First-principles data

| Formula | Symmetry | Functional | Net moment [μB per atom] |
|---|---|---|---|
| calcium yttrium chromium oxide CaY$_2$CrO$_6$ | R$\bar{3}$ | LAK | 0.2 |